Within r2SCAN+rVV10, Ba3B2Se6 in C2/m is found to have a bandgap pressure coefficient αP of -147 meV/GPa, a calculated bandgap volume deformation potential αV of 4.18 eV, a calculated derivative of the smallest direct gap with respect to ln V of 1.04 eV and a K of 28.4 GPa.